r2SCAN+U gives CuIn11W12O48 (Cm) (remark: the magnetic order is undecided) a max. atomic moment of 0.63 μ_B and a magnetisation μ0M of 0.13 T.